| Compound | Space group | System | Functional | Remark | Result |
|---|---|---|---|---|---|
| Nb6TaZn | I4/mmm | - | HSEsol | - | mean atomic volume 17 Å^3/atom |
| orthorhombic S3 Se1 Sn2 | Imm2, #44 | - | LDA | doubtful: it includes the strain energy of another functional's geometry | formation enthalpy -0.5 eV/atom |
| Cd4Zn2SeS3Te2 | C2 | - | Stillinger-Weber (force field) | - | lowest q = 0 optical phonon frequency ν<sub>opt</sub> (minus sign if imaginary) 74.76 cm⁻¹ |
| tetragonal Bi2 Hf1 | P4/nmm, #129 | - | HSE06 | - | mean atomic volume 27 Å^3/atom |
| tetragonal Ag2 Mn1 Se4 Sn1 | I-42m, #121 | - | r²SCAN+rVV10 | - | formation enthalpy -0.4 eV/atom |
| Al6SbAsTe4 | C2/m | - | HSE06 | - | formation enthalpy -0.2 eV/atom |
| orthorhombic Pd2 Ta1 | Cmcm, #63 | ε<sub>biax</sub> = +1.6% in the (001) plane, all other strains zero | MACE-MPA-0 (machine-learned potential) | doubtful | lowest q = 0 optical phonon frequency ν<sub>opt</sub> (minus sign if imaginary) 117.3 cm⁻¹ |
| Ba2Ca2As2O | I4/mmm | - | HSE06 | - | lowest q = 0 optical phonon frequency ν<sub>opt</sub> (minus sign if imaginary) 69.38 cm⁻¹ |
| tetragonal P2 Sc1 Ti1 | P4/mmm, #123 | - | r2SCAN | - | formation enthalpy -1.4 eV/atom |
| tetragonal Cl3 Li7 O2 | I4/mmm, #139 | - | HSE06+BSE | - | lowest direct exciton binding energy 0.808 eV; lowest bright exciton energy 6.066 eV; refractive index at 589 nm including excitonic effects 1.850 |
| cubic As1 Nb1 Ru1 | F-43m, #216 | - | HSE06 | - | effective mass of electrons 0.30 mₑ |
| hexagonal C1 Sb1 Sc2 | P6<sub>3</sub>/mmc, #194 | - | WC | - | calculated band gap 0.0 eV |
| tetragonal Ag1 As1 Ca1 | I4/mmm, #139 | - | PBEsol | - | lowest q = 0 optical phonon frequency ν<sub>opt</sub> (minus sign if imaginary) 76.61 cm⁻¹ |
| Sc3Ni2Zn | P4/mmm | -2.4% biaxial strain in the (100) plane | HSE06 | - | calculated band gap 0.0 eV |
| Mo2AlSb3 | P-4m2 | - | TASK | - | calculated band gap 0.0 eV |
| CoNiMn2 | P4/mmm | - | LDA | - | net spin moment 2.1 Bohr magnetons per atom |
| tetragonal Ag1 Cu2 Ir1 | P4/mmm, #123 | at a pressure of 5 GPa | r2SCAN | - | relative change in volume ΔV/V<sub>0</sub> -2.671 % |
| cubic Au1 Ca2 Ga1 | Fm-3m, #225 | - | PET-OMat-S (machine-learned potential) | - | lowest q = 0 optical phonon frequency ν<sub>opt</sub> (minus sign if imaginary) 63.74 cm⁻¹ |
| Ti3Te5Se | R3 | - | r²SCAN+rVV10 | - | calculated band gap 0.0 eV |
| La3AuN3 | P4/mmm | - | vdW-DF | - | calculated band gap 0.0 eV |
| triclinic Cd1 Ga4 O10 Pb3 | P1, #1 | - | G0W0+BSE | - | lowest direct exciton binding energy 0.528 eV; lowest bright exciton energy 3.469 eV; refractive index at 589 nm including excitonic effects 2.240 |
| orthorhombic Al1 Ga1 In1 Sb3 | Imm2, #44 | - | r2SCAN | - | lowest q = 0 optical phonon frequency ν<sub>opt</sub> (minus sign if imaginary) 46.85 cm⁻¹; direction-averaged lattice contribution to the thermal conductivity at 300 K 16.46 W m⁻¹ K⁻¹; average lattice thermal conductivity of the isotopically pure crystal at 300 K 16.64 W m⁻¹ K⁻¹ |
| orthorhombic Ag1 Cs1 Se2 Zn1 | Cmme, #67 | - | N12 | - | reciprocal of the direction-averaged inverse hole effective mass 0.884 mₑ; arithmetic mean of the Voigt and Reuss shear moduli 7.62 GPa; aggregate Young's modulus Y (VRH) 19.93 GPa; highest Γ-point phonon frequency of the simulation cell 237.3 cm⁻¹; ν<sub>VRH</sub> 0.307; longitudinal wave velocity of the polycrystalline aggregate 2.283 km s⁻¹ |
| YV2Ga2 | I4/mmm | at 5 GPa | r2SCAN | - | lowest q = 0 optical phonon frequency ν<sub>opt</sub> (minus sign if imaginary) 151.4 cm⁻¹ |